| crystal | case | functional | remark | NQCC C_Q for ¹⁷O [MHz] |
|---|---|---|---|---|
| a-InGaZnO4 model prepared by cooling at 270 K/ps | O atom (bonded to 1 In, 1 Ga and 1 Zn; 2.95 Å from the defect) at interstitial H (charge -1; as H on metal; nearest metals In at 1.7 Å, Zn at 3.0 Å, Ga at 3.2 Å, Zn at 3.4 Å and Zn at 3.5 Å) | LAK on r²SCAN geometries | such values missed their lab check; a learned potential made the glass; usually not the lowest form at this charge | 3.25 |